{"compound": "non-crystalline SiO2 with 4.1 surface OH groups per square nanometer", "system": "reaction OH* + imidazole → N2C3H3* + H2O, 1.45 nm² supercell", "method": "ωB97M-V//r2SCAN+rVV10", "remark": "r2SCAN+rVV10 missed its lab check on barriers; one patch of a glass that a learned potential made; the adsorbed and transition states count from slightly different forms of the surface; the reference surface relaxed to a lower form; the slab has a lower form", "reaction barrier from the adsorbed state [eV]": 2.17}
{"compound": "fluorinated (-111) surface of monoclinic HfO2 with 18.3 fluorine atoms per square nanometer", "system": "one impact of a neutral 15 eV Ar atom, incident along the normal, aimed at a point 0.1 Å from the middle of the widest gap between the top atoms, on a line that passes 1.73 Å from F 1.0 Å above the top and 1.85 Å from F 0.3 Å above the top, slab at 0 K, depths below the host's highest atom, negative above it", "method": "r2SCAN molecular dynamics", "remark": "one trajectory, not a mean", "distance of the incident particle from the nearest target atom 51.5 fs into the simulation [Å]": 2.10, "distance of the incident particle from the nearest target atom 64.5 fs into the simulation [Å]": 2.26, "distance of the incident particle from the nearest target atom 77.5 fs into the simulation [Å]": 2.76, "distance of the incident particle from the nearest target atom 90.4 fs into the simulation [Å]": 3.16, "distance of the incident particle from the nearest target atom 103.3 fs into the simulation [Å]": 3.50}
{"compound": "amorphous InGaZnO4 of low density (5.24 g/cm³)", "system": "O atom (bonded to 1 In, 1 Ga and 1 Zn; 2.50 Å from the defect) at interstitial H (charge +1; as a hydroxyl; nearest metals Ga at 2.4 Å, Zn at 2.5 Å, In at 2.9 Å, Zn at 2.9 Å and Zn at 3.0 Å)", "method": "LAK on r2SCAN geometries", "remark": "such values missed their lab check; a learned potential made the glass; includes a lasting rearrangement of the glass", "C_Q(¹⁷O) [MHz]": 4.55}
{"compound": "Ru(0001), with a quarter layer of O in hcp hollows (2×2)", "system": "Ti atom (in C6H18N3Ti; bonded to 3 N, and to 2 O of the surface) of the adsorbed product of the step Ti(NMe2)4 → Ti(NMe2)3* + NMe2*, coverage 0.99 per nm²", "method": "RPBE ΔSCF on r2SCAN+rVV10 geometries", "remark": "its lab check passed, but had no case like this; its calibration, in a metal, may not carry over; the product may have lower forms; less sure for a transition metal in a compound", "Ti 2p3/2 BE (vs. EF, one-point calibration to experiment) [eV]": 455.27}
{"compound": "AlF2* dissociation to AlF* + F* at the (110) surface of molybdenum", "method": "RPBE//rev-vdW-DF2", "remark": "this method puts whole depositions too far uphill", "energy of reaction with all species adsorbed separately [eV]": 0.23}